Computed values

crystal & symmetry & method & result \\
\hline
Ba2ZrS4 & Pnma & r2SCAN+rVV10 & electron density of states mass 0.59 m_e; effective density of conduction states at 300 K 1.1e+19 per cm³; distance to the next conduction band 0.37 eV; hole mass 1.4 m_e; hole density of states mass 2.3 m_e; effective density of valence states at 300 K 8.7e+19 per cm³ \\
CsCoRhCl6 & C2 & r2SCAN+U+rVV10 & electron density of states mass 15 m_e; effective density of conduction states at 300 K 1.4e+21 per cm³; distance to the next conduction band of its spin 0.01 eV; distance to the conduction bottom of the other spin 0.01 eV; hole mass 6.7 m_e; hole density of states mass 4.8 m_e \\
Hf2ON2 & C2/c & r2SCAN & electron density of states mass 3.4 m_e; effective density of conduction states at 300 K 1.6e+20 per cm³; distance to the next conduction band 0.02 eV; hole mass 1.9 m_e; hole density of states mass 2.8 m_e; effective density of valence states at 300 K 1.2e+20 per cm³ \\
Rb2NaRh3F12 & R-3m & r2SCAN & electron density of states mass 14 m_e; effective density of conduction states at 300 K 1.3e+21 per cm³; distance to the next conduction band 0.00 eV; hole mass 8.7 m_e; hole density of states mass 19 m_e; effective density of valence states at 300 K 2e+21 per cm³ \\